| formula | space group | system | method | remark | substitution energy E$_{sub}$ [eV] |
|---|---|---|---|---|---|
| AgCuHgGeSe$_{4}$ | No. 82 | Ga-for-Hg substitution, 1 of 4 replaced | r2SCAN+rVV10+SOC | doubtful: it includes the strain energy of another functional's geometry | -0.24 |
| Sc$_{4}$SbS$_{3}$ | No. 194 | As-for-Sb substitution, 1 of 6 replaced | r2SCAN | - | -0.93 |
| Mo2Ir5Pt | Amm2 | Ti substituting for Mo (site 2 of 2), 1 in 8 | r2SCAN+SOC | doubtful: it includes the strain energy of another functional's geometry | -2.16 |
| Ti5In11 | P4mm | Hg substituting for In (site 1 of 7), 1 in 22 | r2SCAN+SOC | doubtful: it includes the strain energy of another functional's geometry | 0.17 |
| InAl$_{4}$Te$_{7}$ | No. 31 | Pb-for-Al substitution (site 2 of 2), 1 of 16 replaced | MS0 | doubtful: it includes the strain energy of another functional's geometry | 0.53 |
| YPt$_{6}$B$_{2}$ | No. 162 | Cl-for-B substitution, 1 of 6 replaced | PET-OMAD-S (machine-learned potential) | - | 1.35 |
| Cd$_{2}$Hg$_{2}$SeTe$_{3}$ | No. 25 | Br-for-Te substitution (site 1 of 2), 1 of 12 replaced | PET-OMat-S+D3(BJ) (machine-learned potential) | - | -0.72 |
| YSc3Cu4 | P4/mmm | Ta substituting for Sc (site 3 of 3), 1 in 12 | PET-OMat-S (machine-learned potential) | - | 1.29 |
| MgCoGe | No. 129 | Ir-for-Co substitution, 1 of 8 replaced | HSE06 | - | -1.23 |
| Rh$_{3}$AuZn$_{4}$ | No. 47 | Li-for-Zn substitution (next to 4 Au and 4 Rh), 1 of 16 replaced | r2SCAN | - | 0.01 |
| CdHg$_{3}$STe$_{3}$ | No. 38 | Cl-for-S substitution, 1 of 4 replaced | r2SCAN | - | -0.22 |
| CoPtNi$_{2}$Al$_{2}$ | No. 99 | Ru-for-Co substitution, 1 of 4 replaced | MACE-MPA-0 (machine-learned potential) | doubtful: it relaxed to a cell whose proportions differ from the given one's by over 8% | 0.26 |
| SrBi2O4 | R-3m | Pb substituting for Bi, 1 in 8 | HSE06+D3(BJ) | doubtful: it includes the strain energy of another functional's geometry | 1.35 |
| high-temperature BaSiO$_{3}$ | - | vanadium-for-Si substitution, 1 of 8 replaced | r2SCAN+rVV10 | - | 1.64 |
| MnFe$_{3}$PdNi | No. 6 | Co-for-Pd substitution, 1 of 6 replaced | r2SCAN+rVV10 | doubtful: it includes the strain energy of another functional's geometry | 0.27 |
| La2AgGa10 | C2/m | In substituting for Ga (site 1 of 4), 1 in 40 | r2SCAN | - | 0.29 |
| Mg$_{2}$Hg$_{3}$Zn$_{2}$Te$_{7}$ | No. 1 | Al-for-Zn substitution (site 1 of 2), 1 of 4 replaced | SevenNet-l3i5 (machine-learned potential) | - | 0.07 |
| Mg$_{2}$Pb$_{4}$S$_{3}$Se$_{3}$ | No. 1 | Sb-for-S substitution (site 2 of 3), 1 of 6 replaced | PBEsol | - | 2.10 |
| Cu$_{4}$In$_{3}$AlSe$_{8}$ | No. 1 | Zn-for-In substitution (site 1 of 3), 1 of 6 replaced | r2SCAN+SOC | doubtful: it includes the strain energy of another functional's geometry | 0.08 |
| Mn$_{2}$Cr$_{3}$GaS$_{8}$ | No. 166 | Fe-for-Mn substitution, 1 of 4 replaced | PBEsol | - | 0.57 |
| Cd$_{2}$ZnWO$_{6}$ | No. 14 | In-for-Zn substitution, 1 of 4 replaced | SG4 | doubtful: it includes the strain energy of another functional's geometry | 0.54 |
| Pb2SSe | Pm | P substituting for S (site 1 of 3), 1 in 12 | PBEsol | doubtful | 1.43 |
| Hg$_{2}$Zn$_{4}$S$_{3}$Se$_{3}$ | No. 1 | Al-for-Zn substitution (site 2 of 4), 1 of 8 replaced | r2SCAN | - | 0.56 |
| TaWMo$_{2}$Se$_{8}$ | No. 187 | Bi-for-Mo substitution, 1 of 6 replaced | r2SCAN+rVV10 | - | 4.44 |